Simulation summary

compound; space group; method; result
CsMgH3; R-3m, #166; r²SCAN; "in-plane (ab) electron effective mass 0.40 m_0; electron effective mass along [001] 0.42 m_0"
Li3BiO4; P42/mnm, #136; r2SCAN shifted to the HSE06 gap; "refractive index extrapolated to infinite wavelength 2.07; high-frequency dielectric constant 4.28; index of refraction n for 589 nm light 2.18; static electronic birefringence 0.028; birefringence at 589 nm 0.034; constringence 11"
Mg2In5Ga2; P-1, #2; r²SCAN; "Ga quadrupolar coupling magnitude 13.0 MHz; highest ν_NQR(Ga) 6.85 MHz"
LaScPt2Cu; I-4m2, #119; r²SCAN; "L* (CIELAB colour) 72; redness (a*) 3; CIELAB b* 3; CIELAB chroma 4"
LaSc2Rh; Pnma, #62; r²SCAN; E_f -0.5 eV per atom
Rb2CuF4; Cmce, #64; r2SCAN+U; V/N 17 A^3/atom
Y2MgSb4; P-4m2, #115; r2SCAN+rVV10; "σ_abs/V for a small spherical nanoparticle in water at λ = 400–700 nm 14 μm²/μm³; σ_abs/V for a small spherical nanoparticle in water at λ = 700–1350 nm 8.3 μm²/μm³"
Cs2K4Fe2O5; C2/m, #12; r2SCAN+U shifted to the HSE06 gap; "refractive index extrapolated to infinite wavelength 1.82; high-frequency dielectric constant 3.31; index of refraction n for 589 nm light 1.88; static electronic birefringence 0.044; birefringence at 589 nm 0.068; constringence 16"